Simulation summary

Calculations on InS2BrO8 in #12 with HSE06 yield a calculated smallest direct band-gap energy E_g,dir of 3.96 eV and a calculated E_g^SOC of 3.96 eV.

Calculations on Bi4V2O11 in #5 with HSE06 yield a calculated smallest direct band-gap energy E_g,dir of 2.74 eV, a calculated E_g^SOC of 2.73 eV and a calculated lowest direct energy gap with spin–orbit effects of 2.78 eV.